First-principles data

Calculations on Ti2PdSiGe (Pmc21) with optB88-vdW (remark: doubtful: it includes the strain energy of another functional's geometry) yield a mixing enthalpy with respect to P4/mbm Ti2PdSi2 and P4/mbm Ti2PdGe2 of 3.349 meV per atom.
With GGA-PBEsol, we obtain for MgLaIr2Ge2 (P-3m1) an a of 4.327 Å, a c of 6.869 Å, a volumetric mass density of 10.33 g cm⁻³, a mean nearest-neighbor separation of 2.677 Å and a minimum nearest-neighbour distance of 2.499 Å.
With HSE, we obtain for a thin film exposing the (111) face of K2TcCl6 (≈11 Å thick, K → Rb substitution at the outermost K sites) a workfunction of 5.68 eV.
With PET-OMAD-S (machine-learned potential), we obtain for ZrPtZn (P-62m) a cell volume per atom of 17.0 Å3/atom.
Calculations on a nanosheet of Bi3InSb2Te9 with MS1 (remark: doubtful) yield an E_vac − E_CBM of 4.49 eV.
Calculations on a neutral vacancy on the tantalum sublattice in Sr3Ta4O12 (Im-3) (periodic cell with 38 atoms) with HSE yield a DOS within ~0.4 eV of E_F of 0.138 states/eV per atom.
With r²SCAN+SOC, we obtain for a neutral vacancy on the palladium sublattice in BaPdSb2 (P21/m) (32-atom supercell, referenced to the pure elements) (remark: doubtful: it includes the strain energy of another functional's geometry) a formation energy E_f of 1.33 eV.
With r²SCAN, we obtain for Zn2Sn2BiAsSb2 (P1) an E_f of -0.09 eV atom⁻¹.
Calculations on the (110) surface of Nb2CN (Cmc21) (8.2 Å film) with r²SCAN yield a mean nearest-neighbor separation of 2.141 Å, a distance between the top and bottom atomic planes of the slab of 7.123 Å and a minimum nearest-neighbour distance of 2.066 Å.
With GGA-PBEsol, we obtain for yttrium incorporated on the hafnium sublattice (7-fold site) in Hf5AgSn3 (P63/mcm) (1/20 substitution) a DOS within ~0.4 eV of E_F of 0.692 states/eV per atom.
Calculations on ScNi2P2 (I4/mmm) with r²SCAN yield a DOS within ~0.4 eV of E_F of 0.323 states/eV per atom.
With SevenNet-l3i5 (machine-learned potential), we obtain for Ni substituting for Ir in TiIrCoAl (F-43m) (1 in 8) a substitutional energy of 0.28 eV.